Q: What does rev-vdW-DF2 give for the band of the O-H stretch of hydrogen-bonded OH bonded to Hf and Si (one mode per cell) at the reacting site after the step O-H* + (O)2Hf(NEtMe)2* → (O)3Hf(NEtMe)* + HNEtMe (earlier: Hf(NEtMe)4 binds at O-H and loses NEtMe as HNEtMe, then the grafted group loses NEtMe as HNEtMe to another O-H) on amorphous SiO2 with 4.1 OH/nm² (lateral cell size 1.5 nm²) (remark: not checked against measurements; one small patch, and a learned potential made the glass; the product may have lower forms)?
A: The IIR per cell (E ⊥ surface) is 0.2 km/mol.

Task: estimate the r2SCAN on r2SCAN+rVV10 geometries result for an N atom (in H6NSi2; bonded to 2 Si, and to Hf of the surface) of reacted trisilylamine (split into H6NSi2 (on Hf) and SiH3 (on O)) on fluorine-terminated m-HfO2(001) with a bridging F density of 7.6 nm⁻² (0.95 nm⁻² coverage) (remark: one of several forms of this termination; the surface is metastable, as it has a lower form; other products may be lower).
Answer: ground-state QTAIM charge of N -2.11 e, final-state Bader charge of N, including the core-hole charge -1.62 e and adsorbate Bader electron gain in the core-hole state (overstates charge transfer) 0.26

Task: estimate the r2SCAN+rVV10 result for a C atom (in a molecule with no bond to the surface; bonded to 2 H and 2 C; one of 2 alike) of intact adsorbed trimethyl(pyrrolidino)silane on Ru(0001) with one fcc-bound H atom per top-layer Ru atom (0.99 nm⁻² coverage).
Answer: C-H bond distance 1.09 Å, C-C bond distance 1.53 Å and height above the topmost non-hydrogen atom of the adsorbate-free surface 3.8 Å

Q: What does DFT (r2SCAN) give for AlSb (F-43m) with Te on 6.25% of the Sb sites (1.1×10²¹ cm⁻³) (periodic array of neutral dopants, at the undoped r2SCAN+rVV10 lattice) (remark: not checked against measurements)?
A: The SOC-induced change in EF − E_CBM (undoped host, rigid-band approximation, same electron concentration) is -0.001 eV.

Task: estimate the r2SCAN+rVV10 result for the reaction Ga-O + CH3OH → Ga-OCH3 + H-O of one molecule with one Ga-O bond in amorphous InGaZnO4 (at one 1.91 Å bond picked for a low transition state, with the attacked Ga bonded to 5 O, and the leaving O to 2 Ga and 1 In at angles of 104° and 105° to the bond, at the transition state) (remark: a learned potential made the glass; other bonds change too).
Answer: Bader effective charge of the Ga being attacked 1.95 e, AIM charge on the departing oxygen atom -1.31 e, net atomic charge of the molecule's O from Bader analysis -1.22 e and Bader charge of the transferred hydrogen 0.64 e

Q: What does a mean-field microkinetic model on r2SCAN+rVV10//rev-vdW-DF2 (worse than guessing on published processes) give for thermally activated (plasma-free) ALD of RhAl on RhAl(110) exposing both Al and Rh, exposures in the order Rh(CH2CHCH2)3, Al(CH3)2Cl, H2 (doses: 10 Pa for 2 s then 100 Pa for 10 s then 100 Pa for 10 s, with 5 s purges) (remark: this model missed its lab check; the model has no sink for the precursor's carbon, so any that stays limits growth; self-limited growth; not yet steady)?
A: The net Al loading per cycle at T = 100 °C is 0.16 atoms/nm² and the net Rh loading per cycle at T = 100 °C is 0.16 atoms/nm².

Q: What does LAK on r2SCAN geometries give for an O atom (bonded to 1 In and 2 Ga at 1.87 to 2.12 Å) in a-In-Ga-O (cation ratio In:Ga = 1:5) (no defects, quench #6) (remark: such values missed their lab check; a learned potential made the glass)?
A: The ¹⁷O quadrupolar coupling constant C_Q is 5.19 MHz.

Task: estimate the r2SCAN on HSE06 geometries result for the Ge_Si-Au_Si associate in Si-I (spin-3/2 defect with charge 0 in a roughly C_3v configuration) (remark: the ground state is unsure).
Answer: summed spin population Σρ(Au) 0.50 electrons, summed spin population Σρ(Ge) 0.28 electrons and summed spin population Σρ(Si) 2.22 electrons

Task: estimate the ωB97M-V//ωB97X-D3(BJ) result for the gas-phase dissociative ionization e⁻ + InCl(NMe2)2 → InCl(NMe2) + NMe2⁺ (rearranged) + 2 e⁻ (remark: not checked against measurements).
Answer: Eth (thermochemical, 0 K) 7.96 eV

Task: estimate the optB88-vdW//rev-vdW-DF2 result for Al(CH3)3 adsorbed on the mixed aluminum/scandium-terminated (111) face of Al3Sc already covered with 7.7 bromine atoms per square nanometer (simulation cell of 1.16 nm² in the surface plane) (remark: the same calculation in rev-vdW-DF2 missed its lab check on clean surfaces; it binds differently on the clean surface).
Answer: adsorption energy difference from the bare surface (positive if weaker) 0.50 eV

Task: estimate the DFT (r2SCAN) result for La on Si's site in a stack of amorphous HfO2 and amorphous SiO2 between TiN(001) electrodes with 1.7 more O per nm² (3.5 Å from the electrode's outer plane at interface 2 (with the amorphous SiO2), in the amorphous SiO2, at a site bonded to 4 O, 8.6×10¹³ per cm²) (remark: one site in one model; the defect moves or rebonds away from this site; includes another atom's leaving its site).
Answer: ΔN_Bader of the electrode due to the defect (positive for electrons gained) -0.37, shortest bond length of the La atom, to O 2.160 Å and atoms-in-molecules (AIM) net charge on the lanthanum atom 2.22 e

Task: estimate the RPBE on r2SCAN geometries result for Hf migration by the vacancy mechanism in Ni2Al3 (space group P-3m1) (starting from Hf on Ni's site and a vacancy of Ni, whose lowest pair has Hf moved to Al's site) (remark: not checked against measurements; an upper bound; activation energies built on it missed their lab check).
Answer: Em in the (001) plane 2.12 eV, upper limit on the migration energy for diffusion in all three dimensions 2.27 eV and highest saddle-point energy for solute jumps, relative to the most stable solute–vacancy pair 1.54 eV

Task: estimate the PBEsol on r2SCAN+rVV10 geometries result for a free-standing ZrO2 slab (parent phase: polar orthorhombic Pca21, orientation: (101), cation layers: 6) (c-axis polarization, 1×2 surface periodicity, positive face gaining and negative face losing 1 O²⁻ per 74 Å²) (remark: not checked against measurements; the bare film is only metastable).
Answer: energy change relative to the bare film per pair of surface charges added (negative = favorable) -0.944 eV

Q: What does r2SCAN ΔSCF on r2SCAN+rVV10 geometries give for an O atom (in CH3AlClO3; bonded to C and O; accepting an H bond from O) of the adsorbed product of the step O-AlMeCl* + O3 → O-AlCl(OOOMe)* (earlier: AlMe2Cl monomer binds at O-H and loses Me as CH4) on hydroxylated α-Al2O3(0001) surface with 15.3 bridging OH groups per nm² (0.73 nm⁻² coverage) (remark: not checked against measurements; the product may have lower forms)?
A: The initial-state contribution to the O 1s core-level shift relative to O bonded to O in gas-phase O3 is -2.31 eV.

Task: estimate the BEEF-vdW on rev-vdW-DF2 geometries result for an ordered monolayer of the carboxylic acid C13H23F3O2 (R-COOH → RCOO* + H*, R = 12,12,12-trifluorododecyl, H* on a surface anion) on bare rutile TiO2(110) (3.92 molecules per nm², 3 per cell) (remark: not checked against measurements; sensitive to the slab's thickness; not every molecule is bonded to the surface; protons moved, so the layer isn't quite the equation's product).
Answer: reaction energy per molecule relative to the uncoated surface and gas-phase molecules (negative = favorable) -1.99 eV

Q: What does r2SCAN+rVV10 give for an M-phase (P21/c) Hf0.5Zr0.5O2 (001) film with 6 layers of metal ions and vacuum on both sides (Hf and Zr in alternate planes, 2×1 cell, bare, doped with 1 Ge for Hf per 53 Å² cell, dopants in the middle layers) (remark: not checked against measurements)?
A: The mean effective co-ordination number of germanium is 5.0, the mean Ge–ligand bond length is 1.882 Å, the average Bader effective charge of Ge is 2.48 e and the average bond vector change in regions remote from the dopants is 0.05 Å.

Task: estimate the HISS result for nitrogen substituting for oxygen in amorphous gallium zinc oxide with Ga:Zn = 2:1 (O site, originally CN = 3 with r(O–Ga) = 1.80, 1.84 Å and r(O–Zn) = 2.13 Å, EC − EF = 0, w.r.t. ½N2 and ½O2) (remark: a learned potential made the glass; not checked against measurements, and a related check on crystals missed; one site in one model).
Answer: charged-state formation energy (q = +1) 6.32 eV and charged-state formation energy (q = -1) 2.65 eV

Task: estimate the PBEsol on r2SCAN+rVV10 geometries result for a free-standing Hf0.5Zr0.5O2 slab (parent phase: polar orthorhombic Pca21, orientation: (001), cation layers: 8) (each surface takes up 2 H2O per 26 Å² cell, polar direction c, Hf and Zr ordered in alternate layers, face polarities refer to the film as cut) (remark: the same calculation in r2SCAN+rVV10 missed its lab check; the film left that phase as it relaxed, and what it became depends on the search; rough, as the bare film leaves this phase).
Answer: binding energy per adsorbed H2O relative to the pristine film (negative for favorable binding) -1.366 eV

Q: What does RPBE ΔSCF on r2SCAN+rVV10 geometries give for a surface Ta atom (bonded to H and 10 Ta, and to C and Ga of the adsorbate; 0.3 Å above the adsorbate-free surface's top heavy atom) beside the adsorbed product of the step GaMe3 → GaMe2* + Me* on bare Ta(110) (coverage 0.81 per nm²) (remark: its lab check passed, but had no case like this; the product may have lower forms)?
A: The EB(Ta 4f7/2) (EF = 0, calibrated to one experimental line) is 22.25 eV and the XPS chemical shift of Ta 4f7/2 from the substrate component is 0.68 eV.

Task: estimate the rev-vdW-DF2 result for an ordered monolayer of the carboxylic acid C11H5F17O2 (R-COOH → RCOO* + ½ H2, R = 1H,1H,2H,2H-perfluorodecyl) on clean platinum (111) surface (remark: this kind of calculation missed its lab check).
Answer: surface coverage that minimizes the energy per molecule (out of 2.5, 3 and 3.75) 3.00 molecules/nm²

Q: What does ωB97M-V/SMD//B3LYP-D4 give for the aqueous In(OH)F(H2O)-NHIn(OH)2(H2O) + HF reaction (In–N cleavage, InN cluster model) (3 additional explicit water molecules, 1 M etchant, pathway in which the metal first binds the incoming group) (remark: this method missed its lab check; the metal has fewer neighbors than in many solids, so may react far more easily than its film; the metal may hold too few waters; ωB97M-V's barriers on metals are below measured ones; forms with a further bridge, which can be much lower, were left out)?
A: The ΔG‡ component at 25 °C from the electronic energy in vacuum is 68.1 kJ mol⁻¹, the continuum solvation contribution to the Gibbs energy of activation at 25 °C is -1.5 kJ mol⁻¹, the zero-point energy contribution to the Gibbs free energy of activation at 25 °C is -1.2 kJ mol⁻¹, the thermal enthalpy correction to ΔG‡ (excluding ZPE) at 25 °C is -3.7 kJ mol⁻¹ and the entropic component of the activation free energy (−TΔS, 25 °C) is 6.7 kJ mol⁻¹.

Q: What does DD-RSH-CAM give for a Sb_Cd center in zinc blende CdTe (space group F-43m) (remark: spin-orbit coupling matters here, and is left out; a lower state may be missing; a charge may not be stable)?
A: The ε(0/1-) − Ev is 1.89 eV and the Ec − ε(0/1-) is 0.08 eV.
Measurements on CdTe (phase not stated) find a defect level above the valence band of 65 meV, or 0.065 eV (for Sb, 1.6 K, acceptor, p-type conducting film, photoluminescence) and a defect level above the valence band of 65 meV (for Sb, 1.6 K, acceptor, conducting p-type film, photoluminescence).

Task: estimate the PBE0-D3(BJ)//ωB97X-D3(BJ) result for the gas-phase ion-pair formation e⁻ + ScCl2(OtBu) → ScCl(OtBu)⁺ + Cl⁻ + e⁻ (remark: not checked against measurements).
Answer: Eth (thermochemical, 0 K) 7.84 eV

Q: What does TASK on r2SCAN geometries give for Ti-substituted Zn2SnO4 (P4122) (3.12% Zn-site substitution, [Ti] = 7.7×10²⁰ cm⁻³) (neutral dopant in a periodic supercell, site coordinated by 6 O, undoped r2SCAN lattice parameters, without SOC) (remark: not checked against measurements)?
A: The Fermi energy above the conduction band edge for jellium doping of the pure host to the same electron density is 0.893 eV.

Q: What does DFT (PBEsol) give for a cluster of 3 palladium atoms on an octahedrally coordinated (1T) HfS2 monolayer (lowest-energy structure found, unreacted with the surface) (remark: the same calculation in r2SCAN+rVV10 missed its lab check; rests on an intact structure that is metastable against reacting with the surface)?
A: The energy to remove one atom from the cluster as an isolated adatom is -0.01 eV.

Task: estimate the rev-vdW-DF2 result for an ordered monolayer of the alcohol C10H5F17O (R-OH → RO* + H*, R = 1H,1H,2H,2H-perfluorodecyl, H* on a surface anion) on bare tetragonal SrTiO3(001), SrO-ended (molecules packed at 3.3 per nm², 1 to a cell) (remark: not checked against measurements).
Answer: reaction energy per molecule relative to the uncoated surface and gas-phase molecules (negative = favorable) -1.93 eV and reaction energy per unit area relative to the uncoated surface and gas-phase molecules (negative = favorable) -6.4 eV/nm²

Task: estimate the HSE06 on r2SCAN geometries result for a Zn atom (bonded to 4 O; 2.74 Å from the defect) at an O vacancy holding two H (charge +2; as one H on metal and a hydroxyl; the missing O was bonded to 2 In and 2 Zn; nearest metals In at 2.1 Å, Zn at 2.1 Å, Zn at 2.4 Å, In at 2.8 Å and Zn at 3.0 Å) in amorphous In-Zn oxide (In:Zn = 1:2) (remark: such values missed their lab check; a learned potential made the glass).
Answer: ⁶⁷Zn quadrupole coupling C_Q (eQV_zz/h) -19.6 MHz

Task: estimate the rev-vdW-DF2 result for a bilayer of α-In2Se3-type In2S3 (fourfold side down) sliding from AbBcA BcCaB to AbBcA CaAbC stacking (stacking sequence read from the bottom up, capital letters denote anions) (remark: not checked against measurements; rough, as the gap is nearly or fully closed; a layer's own planes slip at some shifts, so it may keep its form only by symmetry).
Answer: peak interlayer shear stress (out of AbBcA BcCaB stacking) 398 MPa

Task: estimate the r2SCAN-D4//ωB97X-D3(BJ) result for the gas-phase ligand-exchange reaction HfI4 + In(CH3)3 → Hf(CH3)I3 + In(CH3)2I (remark: not checked against measurements).
Answer: enthalpy change at 298 K from the separated reactants to the singlet activated complex of step 1 of 2 -13.8 kJ mol⁻¹

Q: What does DD-PBE0 on HSE06 geometries give for the P_Si-B_Si associate in hafnon (HfSiO4) (charge +1, spin 1/2, about Cs symmetry, nucleus: Hf with 8 O at 2.09 to 2.36 Å, 2.36 Å from the atom with the most spin)?
A: The atomic spin population (Voronoi partitioning) is -0.009 electrons.

Task: estimate the transition-state theory on HSE06-D3(BJ)//r2SCAN+rVV10 with a ωB97M-V cluster correction result for the etch step (*Ge)2GeF2 + HF(g) + NH3(g) → (*Ge)GeF3 + *GeH + NH3(g) (HF breaking the Ge-Ge back bond, with NH3 as the proton's relay; once the site has reacted with 1 HF) on hydrogen-passivated Ge(100)-2×1 surface with one hydrogen atom on each dimer atom (periodic slab with a lateral area of 1.28 nm²) (remark: r2SCAN+rVV10 missed its lab check on barriers).
Answer: log10 of the rate constant in s⁻¹ for passage from the adsorbed state through the TS at 25 °C -13.1, log10 of the rate constant in s⁻¹ for passage from the adsorbed state through the TS at 250 °C -2.2 and log10 of the rate constant in s⁻¹ for passage from the adsorbed state through the TS at 600 °C 3.6

Q: What does HSE06 ΔSCF on r2SCAN geometries give for an O atom (of a hydroxyl; neighbours Ga at 1.94 Å (which has 6 O), In at 2.09 Å (4 O); H at 1.002 Å; 1.0 Å from the defect) at interstitial H (charge -1; as a hydroxyl; nearest metals Ga at 2.3 Å, In at 2.6 Å, In at 2.7 Å, Ga at 2.7 Å and Ga at 2.7 Å) in a-In-Ga-O (cation ratio In:Ga = 1:1) (remark: a learned potential made the glass; metals trap two of the electrons, and in HSE06 such forms are almost never as stable as charge +1; includes a lasting rearrangement of the glass; without the cell's charged background, about 0.2 eV higher per unit of positive charge)?
A: The O 1s BE shift vs. mean O BE of the defect-free film is 0.32 eV.